Compound, Case, Method, Remark, Result
InGaZnO4 in a low-density amorphous state at 5.53 g/cm³, "O atom (bonded to 1 In, 1 Ga and 1 Zn; 3.72 Å from the defect) at an O vacancy holding one H (charge +1; as H on metal; the missing O was bonded to 2 In and 1 Zn; nearest metals In at 1.9 Å, In at 2.0 Å, In at 3.2 Å, Zn at 3.4 Å and In at 3.4 Å)", r²SCAN, "not checked against measurements; a learned potential made the glass; includes a lasting rearrangement of the glass; without the cell's charged background, about 0.2 eV higher per unit of positive charge; with the core hole its sign may differ", initial-state O 1s binding-energy shift (relative to its element's mean in the defect-free film) -0.24 eV; initial-state O 1s binding-energy shift (relative to the same atom without the defect) -0.06 eV
Fe2P-type Pt2Ge, crystal structure from r2SCAN, r2SCAN + Boltzmann transport with a constant mean free path, not checked against measurements, "transverse orbital magnetoresistance Δρ/ρ (averaged over three axes, with field times mean free path at 100 T nm) 1.6 %; transverse orbital magnetoresistance Δρ/ρ (averaged over three axes, with field times mean free path at 1000 T nm) 52 %; longitudinal orbital magnetoresistance Δρ/ρ (averaged over three axes, with field times mean free path at 100 T nm) 0.48 %; longitudinal orbital magnetoresistance Δρ/ρ (averaged over three axes, with field times mean free path at 1000 T nm) 12 %"
β-Si3N4(0001) surface with 6.0 NH2 and 6.0 NH groups per nm², "etch step (*N)2(*NH)SiF + CHF3(g) → (*N)2SiF2 + *NH(CHF2) (CHF3 breaking the Si-N back bond (to *NH)), surface unit cell of 1.50 nm²", rev-vdW-DF2//r2SCAN+rVV10, not checked against measurements; other bonds change too, "reaction energy (from the separated reactants to the product, at the best site found) 2.18 eV"
CH2NCHC* dissociation to CHNCHC* + H* on the CoSi(100) surface exposing both Co and Si, -, rev-vdW-DF2, not checked against measurements, reaction energy (each species adsorbed separately) 0.17 eV